First-principles data

diamond-cubic Ge in Fd-3m, vacancy of Ge next to interstitial H, at the measured lattice, charge -1, atom: Ge with 3 Ge at 2.48 to 2.51 Å, 2.0 Å from the defect | HSE06 ΔSCF on r2SCAN geometries (remark: such values missed their lab check; the ground state's spin is unsure; one k-point can split like atoms by about 0.3 eV) | Ge 2p XPS chemical shift relative to the defect-free host: -0.94 eV